Simulation summary

PBEsol ΔSCF on r2SCAN+rVV10 geometries gives a Br atom (bonded to Si; accepting an H bond from O; one of 3 alike) of intact adsorbed SiBr4 on am-HfO2 with a surface OH concentration of 6.7 per nm² (coverage 0.84 per nm²) (remark: not checked against measurements; one small patch, and a learned potential made the glass; at best metastable, as a reacted form is lower) a Br 3d5/2 XPS chemical shift referenced to the Br atom bonded to Si in the free SiBr4 molecule of -3.49 eV.

r2SCAN ΔSCF on r2SCAN+rVV10 geometries gives a Br atom (bonded to 3 Ru of the surface) of reacted TiBr4 (split into Br3Ti (on O and Ru) and Br (on Ru)) on Ru(0001), with a quarter layer of O in hcp hollows (2×2) (coverage 0.99 per nm²) (remark: not checked against measurements; other products may be lower) a ΔBE(Br 3d5/2) vs. Br bonded to Ti in TiBr4(g) (adsorbate-free surface work function Φ added) of -1.70 eV, a Br 3d5/2 BE shift, initial-state part (adsorbate-free surface WF added, reference: Br bonded to Ti in gas-phase TiBr4) of 0.92 eV and an electronic relaxation part of the work-function-corrected bromine 3d5/2 XPS shift vs. Br attached to Ti in TiBr4 vapour (Φ of the adsorbate-free surface added) of -2.62 eV.

PBEsol ΔSCF on r2SCAN+rVV10 geometries gives a Br atom (bonded to Al of the surface; accepting an H bond from F) of reacted HBr (split into Br (on Al) and H (on F)) on AlN(0001) with 0.75 F per top-layer Al atom (coverage 1.00 per nm²) (remark: not checked against measurements; the slab has an unscreened polarization field; other products may be lower) a Br 3d5/2 XPS chemical shift referenced to the Br atom bonded to H in the free HBr molecule of -1.50 eV.

all-electron r2SCAN ΔSCF on r2SCAN+rVV10 geometries gives a Br atom (bonded to B; one of 3 alike) of gaseous boron tribromide (BBr3) (isolated molecule) a Br 3d5/2 XPS chemical shift referenced to the Br atom bonded to H in the free HBr molecule of -0.60 eV.